HfZr2PtS8 (C2/m); DFT (r2SCAN); bulk modulus: 45 GPa
Zn5S4Te (I-4); DFT (PBEsol); bulk modulus: 71 GPa
Cs3SeO4H (P-43m); MACE-MPA-0 (machine-learned potential); bulk modulus: 19 GPa
Ca5As7P (Cm); PET-OMAD-S+D3(BJ) (machine-learned potential); bulk modulus: 55 GPa